DFT results

With r2SCAN+rVV10, we obtain for SrYCuTe₃ in P2₁/m an electron effective mass m_e* along the b direction of 0.26 m_e, an electron mass 2° off the a-axis of 0.36 m_e and an effective mass of electrons at an angle of 2° to the normal of the ab plane of 8.3 m_e. With r2SCAN+rVV10, we obtain for Cs₂KNaTe₂ in Ibam a d_NN(Na–Te) of 3.19 Å, a d_NN(K–Te) of 3.40 Å and a d_NN(Cs–Te) of 3.81 Å. With DFT-r2SCAN, we obtain for Ba4PtAg2 in C2/m an Ag–Ag nearest-neighbor distance of 2.87 Å and a d_NN(Ba–Pt) of 3.13 Å. With DFT-r2SCAN, we obtain for Sc₅Ru₄Sn in P4/mmm an unscreened plasma frequency of 5.03 eV, an RMS Fermi velocity of 6.06 ×10⁵ m/s, a ρλ of 12.5 ×10⁻¹⁶ Ω m², a minimum plasma frequency of 2.75 eV, a highest plasma frequency ω_p in any direction of 5.85 eV and a resistivity scaling figure of merit ρλ for the best axis of 9.54 ×10⁻¹⁶ Ω m². Calculations on monoclinic BaBiO3 in C2/m with DFT-r2SCAN yield a b-axis hole mass m_h,b of 0.48 m_e, a m* of holes at 2° from the c-axis of 0.49 m_e and a hole effective mass at 2° from the normal to the bc plane of 2.4 m_e. With DFT-r2SCAN, we obtain for GdCu₂O₄ in C2/c a Gd-site V_zz of 3.13 ×10²¹ V/m², an EFG asymmetry parameter η at the Gd site of 0.51, an absolute value of eQV_zz/h at the gadolinium nucleus of 96.2 MHz and a position of the highest-frequency peak in the gadolinium NQR spectrum of 50.2 MHz. Calculations on Rb2KZnBr5 in I4/mcm with r2SCAN+rVV10 yield a number of 4p electrons per bromine atom in filled states of 5.7 and a barycentre of the filled part of the Br 4p band referenced to the valence band edge E_v of -1.33 eV. With DFT-r2SCAN, we obtain for La₂Ru₂Ga in C2/c a ΔH_f of -0.4 eV per atom. Calculations on SrAgGa2Ge in Imm2 with DFT-r2SCAN yield a mean Bader basin volume V_Bader of Sr of 19.2 Å³, a mean Bader basin volume V_Bader of Ag of 22.2 Å³, a mean Bader basin volume V_Bader of Ga of 20.1 Å³ and a mean Bader basin volume V_Bader of Ge of 24.6 Å³. With r2SCAN + spin-orbit coupling, we obtain for K₂VSeS₂ in P1̄ a spin splitting ΔE_VB of 0.00 meV, a coefficient α of the SOC-induced valence-band spin splitting of 0.00 eV Å, a conduction-electron spin splitting of 0.00 meV and a linear spin-splitting coefficient of the conduction band of 0.00 eV Å. Calculations on Ac₂PuH₈ in Immm with DFT-r2SCAN yield a number of 5f electrons per plutonium atom in filled states of 5.5, a barycentre of the filled part of the Pu 5f band referenced to the valence band edge E_v of -0.90 eV, a number of 1s electrons per hydrogen atom in filled states of 1.0 and a barycentre of the filled part of the H 1s band referenced to the valence band edge E_v of -4.42 eV. Calculations on Cd₂OTe in I4̄2d with r2SCAN shifted to the HSE06 gap yield a computed absorption onset energy minus bandgap of 0.19 eV, an energy at which direct absorption first reaches 10 per micrometre of 2.20 eV, an α at 589 nm (direct transitions only) of 9.3 per μm and an ideal solar conversion efficiency of a 0.5 micron thick PV cell without phonon-assisted absorption of 10.3 %. Calculations on TaCoNi14 in Amm2 with DFT-r2SCAN yield a computed band gap E_g of 0.0 eV. Calculations on Y2AgGe2 in P4/mbm with DFT-r2SCAN yield a Ge–Ge nearest-neighbor distance of 2.52 Å, a d_NN(Ag–Ge) of 2.82 Å and a d_NN(Y–Ge) of 2.92 Å. With DFT-HSE06, we obtain for Sr(O₂)Br₂ in C2/m a maximum absolute local magnetic moment on O (atomic-sphere integration) of 0.56 Bohr magnetons. Calculations on Rh₂IrAl in I4/mmm with DFT-r2SCAN yield a mean Bader charge on rhodium atoms of -0.55 e, a mean Bader charge on iridium atoms of -0.99 e and a mean Bader charge on aluminum atoms of 2.10 e. With DFT-r2SCAN, we obtain for CaMgAu₆ in Pmm2 a density of electronic states at ε_F of 0.28 per eV per atom. Calculations on CuNiCoO₄ in Imma with DFT-HSE06 yield a maximum absolute local magnetic moment on Ni (atomic-sphere integration) of 0.99 Bohr magnetons, a maximum absolute local magnetic moment on Cu (atomic-sphere integration) of 0.75 Bohr magnetons and a maximum absolute local magnetic moment on O (atomic-sphere integration) of 0.10 Bohr magnetons. With DFT-r2SCAN, we obtain for Y₂Co₂AlSn₃ in Cm a computed band gap E_g of 0.0 eV. With DFT-HSE06, we obtain for IrCuCdH₆ in C2 a computed direct band gap of 2.96 eV, a computed E_g (with SOC) of 1.80 eV and a computed smallest same-k valence-to-conduction gap with SOC of 2.82 eV. Calculations on CaIrAs in I4₁md with DFT-r2SCAN yield an unscreened plasma frequency of 3.02 eV, an RMS Fermi velocity of 3.80 ×10⁵ m/s, a ρλ of 24.8 ×10⁻¹⁶ Ω m², a minimum plasma frequency of 2.71 eV, a highest plasma frequency ω_p in any direction of 3.16 eV and a resistivity scaling figure of merit ρλ for the best axis of 20.5 ×10⁻¹⁶ Ω m². With DFT-r2SCAN, we obtain for TaNb2Al2 in P4/mbm a density of electronic states at ε_F of 0.33 per eV per atom. With DFT-r2SCAN, we obtain for CsAl(SO4)2 in P-3m1 an electron DOS effective mass of 0.52 m_e, an effective density of states in the conduction band at 300 K of 9.3e+18 per cm³, an energy separation between the two lowest conduction bands of 1.30 eV, a hole effective mass of 3.9 m_e, a hole density-of-states effective mass of 9.7 m_e and a N_v at 300 K of 7.6e+20 per cm³. With r2SCAN shifted to the HSE06 gap, we obtain for Hf(Se₂O₅)(SeO₄) in Cc an energy at which direct absorption first reaches 1 per micrometre of 5.46 eV, a computed absorption onset energy minus bandgap of 0.03 eV, an energy at which direct absorption first reaches 10 per micrometre of 5.58 eV, an α at 589 nm (direct transitions only) of 0.00 per μm and an ideal solar conversion efficiency of a 0.5 micron thick PV cell without phonon-assisted absorption of 0.0 %. With DFT-r2SCAN, we obtain for Ti₄MnGa₃ in Pmm2 a log-log slope of magnetic moment versus volume of 1.82 and a bulk modulus (K) of 112 GPa. Calculations on Ni5Ir2GaSi2 in P4/mbm with DFT-r2SCAN yield a total DOS at the Fermi energy calculated with SOC of 0.73 per eV per atom. With r2SCAN+rVV10, we obtain for CuGaCOCl₄ in P1̄ an electron mass 5° off the a-axis of 1.0 m_e, an electron effective mass at 17° from the normal to the ac plane of 2.1 m_e and an electron effective mass m_e* at 19° from c of 11 m_e. Calculations on Zr₂CuIn in I4/mmm with DFT-r2SCAN yield an absolute value of eQV_zz/h at the indium nucleus of 14.8 MHz and a position of the highest-frequency peak in the indium NQR spectrum of 2.47 MHz. With DFT-r2SCAN, we obtain for HfAl₂Ge in I4/mmm a mean Bader charge on hafnium atoms of 1.04 e, a mean Bader charge on aluminum atoms of 0.10 e and a mean Bader charge on germanium atoms of -1.24 e. With DFT-r2SCAN, we obtain for Sr₂CaMg₂ in P4/mbm an incompressibility of 20 GPa. With r2SCAN+U, we obtain for Bi₂NiTcO₆ in P2₁/c a Bi-site V_zz of -12.6 ×10²¹ V/m², an EFG asymmetry parameter η at the Bi site of 0.46, an absolute value of eQV_zz/h at the bismuth nucleus of 129 MHz, a position of the highest-frequency peak in the bismuth NQR spectrum of 21.1 MHz, a Ni-site V_zz of -1.24 ×10²¹ V/m² and an EFG asymmetry parameter η at the Ni site of 0.37. With DFT-r2SCAN, we obtain for La2Pt3AlSn4 in P-4m2 a V/N of 23 Å3/atom.